DFT results

| crystal | space group | case | method | remark | formation energy per atom [eV atom⁻¹] |
|---|---|---|---|---|---|
| orthorhombic B4 Co3 Fe1 Ni4 | Amm2, No. 38 | - | DFT-r2SCAN | - | -0.23 |
| cubic Cl6 Cs1 Pd1 Rb1 | F-43m, No. 216 | - | DFT-PBEsol | - | -1.27 |
| monoclinic Hf3 S1 Se5 | Cm, No. 8 | sheet, 1 layer thick | r2SCAN+D3(BJ) | - | -1.52 |
| trigonal Ge2 Sb1 Sc1 Se5 | P3m1, No. 156 | sheet, 1 layer thick | PET-MAD-S 1.6 (machine-learned potential) | doubtful: it includes the strain energy of another functional's geometry | -0.65 |